La3Ru2Zn9 (space group C2/m, No. 12), neutral O interstitial defect (O_{i}), supercell size: 28 atoms by HISS -> density of electronic states g(E) within roughly 0.4 eV on either side of the Fermi level 0.441 states/eV per atom
La2AuCu2 (space group P4/mbm, No. 127), neutral Au vacancy (V_{Au}), supercell size: 30 atoms by DFT-r2SCAN -> density of electronic states g(E) within roughly 0.4 eV on either side of the Fermi level 0.751 states/eV per atom